Computed values

Q: What does GW (G0W0@PBE) give for wurtzite magnesium telluride (No. 186)?
A: The computed band gap is 3.67 eV.
In experiments on MgTe (P63mc), the band gap is 3.49 eV (β, wurtzite, direct).